Calculated properties

Q: What does r2SCAN meta-GGA give for tetragonal Dy5 Ni2 Sb1 (No. 140)?
A: The shear modulus of elasticity is 25 GPa and the elastic modulus is 66 GPa.